Computed values

The reaction Ga-O + H2O → Ga-OH + H-O of one molecule with one Ga-O bond in InGaZnO4 glass (at the bond site of the lowest-energy saddle point identified) was studied in PBE0-D3(BJ) on r²SCAN+rVV10 geometries (remark: barely checked against measurements; a learned potential made the glass; probably about 0.2 eV too low, to judge by coupled cluster on molecules; the search is unsure in glasses with a metal; the molecule may have easier ways to react; a higher saddle may lie on the way; includes the molecule's move from another atom, where it may react more easily), where its activation energy Ea from the lowest-energy pre-reaction state at the bond equals 0.90 eV.